First-principles data

* AgH₃NBr (010) in P2₁/m, 5.9-Å-thick slab: r²SCAN IP 5.4 eV
* SrRuOsO₆ (112̄0) in P312, 10.5-Å-thick slab: mBEEF (remark: doubtful) IP 5.2 eV
* aluminium tetraoxycarbide (110) in Cmc2₁, 9.6-Å-thick slab: rSCAN IP 4.2 eV
* ordered YSc₀.₅In₀.₅N₂ (110) in Pmm2, 8.4-Å-thick slab: HSE IP 3.7 eV
* PdPbF6 in R-3m, (11-20) surface, 7.3 Å film: r²SCAN IP 8.9 eV
* trihafnium tetranitride (112̄0) in R3̄m, 8.5-Å-thick slab: mTASK IP 2.5 eV
* SrCuNiF6 in C2, (100) surface, 8.1 Å film: r²SCAN+rVV10 IP 6.6 eV
* RbMgIrCl₆ (112̄0) in P312, 9.4-Å-thick slab: r²SCAN IP 6.5 eV
* double perovskite La₂NiRuO₆ (010), 11.3-Å-thick slab: r²SCAN IP 4.5 eV
* CoTeBr in C2/m, two-dimensional structure, 2 monolayers: r²SCAN+rVV10 IP 5.4 eV
* Ga₂GeTe (110) in I4̄2d, 4.2-Å-thick slab: r²SCAN+rVV10 IP 5.2 eV
* Cs₂TlSb (100) in Imm2, 9.2-Å-thick slab: GGA-PBEsol IP 2.0 eV